Calculated properties

r2SCAN+D4 run on triclinic thiodithiazyl dichloride (N2S3Cl2) (space group P1, no. 1) finished: calculated least direct gap = 1.65 eV
DFT-PBE run on orthorhombic As2 K2 Pd1 (space group Cmcm, no. 63) finished: calculated least direct gap = 0.64 eV
hybrid DFT (HSE06) run on FePS (space group Fdd2) finished: calculated least direct gap = 2.14 eV
hybrid DFT (HSE06) run on orthorhombic N3 P1 Zn2 (space group Cmc21, no. 36) finished: calculated least direct gap = 4.97 eV
r2SCAN+rVV10 run on monoclinic Mn1 O5 P1 V1 (space group C2/c, no. 15) finished: calculated least direct gap = 0.49 eV
r2SCANh run on orthorhombic Ag1 La1 O2 (space group Pnma, no. 62) finished: calculated least direct gap = 3.21 eV, density = 6.72 g/cm³, energy above competing phases = 15 meV/atom
HSEsol run on monoclinic cadmium thiogermanate (Cd4GeS6) (space group Cc, no. 9) finished: calculated least direct gap = 2.37 eV, density = 4.68 g/cm³, energy above competing phases = 6 meV/atom [measured: band gap = 2.52 eV, density = 4.57 g/cm³ (monoclinic)]
hybrid DFT (HSE06) run on hexagonal B1 K1 O4 Si1 (space group P-6, no. 174) finished: calculated least direct gap = 6.96 eV, density = 2.87 g/cm³